Nd2Au2Zn15 (R-3m) by r2SCAN -> density ρ 8.92 g/cm^3, energy above the lowest-energy combination of other phases 7 meV/atom, Fermi-level density of states 0.32 per eV per atom